[r²SCAN] Ag₅Ga₂ in C2/c, #15, pH: 14: r²SCAN electrosorption potential of OH = 0.05 V, OH electrosorption valency γ (r²SCAN meta-GGA) = -1.2